Calculated properties

NaTl$_{2}$ScF$_{6}$ in #225 was studied in AFQMC on cohesion (with the RPA's size correction), where its cohesive energy by AFQMC equals 4.593 eV per atom and its share of the cohesive energy that comes from correlation equals 29 %.
KYO$_{2}$ in #166 was studied in AFQMC on cohesion (with the RPA's size correction), where its cohesive energy by AFQMC equals 5.728 eV per atom and its share of the cohesive energy that comes from correlation equals 32 %.
Within AFQMC on cohesion (with the RPA's size correction), Ca$_{2}$SeBr$_{2}$ in #164 is found to have a cohesive energy by AFQMC of 4.14 eV per atom and a share of the cohesive energy that comes from correlation of 25 %.
Within AFQMC on cohesion (with the RPA's size correction), BaSnTeO$_{6}$ in #149 is found to have a cohesive energy by AFQMC of 4.65 eV per atom and a share of the cohesive energy that comes from correlation of 48.2 %.
GaAl$_{3}$N$_{4}$ in #6 was studied in AFQMC on cohesion (with the RPA's size correction), where its cohesive energy by AFQMC equals 5.54 eV per atom and its share of the cohesive energy that comes from correlation equals 36.5 %.
Li$_{2}$O in #225 was studied in AFQMC on cohesion (with the RPA's size correction), where its cohesive energy by AFQMC equals 4.02 eV per atom and its share of the cohesive energy that comes from correlation equals 33.8 %. Experimentally, Li2O (Fm-3m) has a cohesive energy of 3.99 eV per atom (atomization enthalpy at 298 K, from measured heats, thermochemical cycle).
Ra2HCl2F in P4/nmm was studied in AFQMC on cohesion (with the RPA's size correction), where its cohesive energy by AFQMC equals 4.147 eV per atom and its share of the cohesive energy that comes from correlation equals 24 %.
scheelite-type CaSeO$_{4}$ was studied in AFQMC on cohesion (with the RPA's size correction), where its cohesive energy by AFQMC equals 4.448 eV per atom and its share of the cohesive energy that comes from correlation equals 48 %.
Within AFQMC on cohesion (with the RPA's size correction), Li2PbO3 in C2/c is found to have a cohesive energy by AFQMC of 4.15 eV per atom and a share of the cohesive energy that comes from correlation of 48 %.
Within AFQMC on cohesion (with the RPA's size correction), ZnGaAlS$_{4}$ in #82 is found to have a cohesive energy by AFQMC of 3.942 eV per atom and a share of the cohesive energy that comes from correlation of 36 %.
beta-Zn$_{2}$P$_{2}$O$_{7}$ in #12 was studied in AFQMC on cohesion (with the RPA's size correction), where its cohesive energy by AFQMC equals 4.85 eV per atom and its share of the cohesive energy that comes from correlation equals 38 %.
Within AFQMC on cohesion (with the RPA's size correction), Na$_{2}$Pb$_{2}$Ge$_{2}$O$_{7}$ in #147 is found to have a cohesive energy by AFQMC of 4.54 eV per atom and a share of the cohesive energy that comes from correlation of 44 %.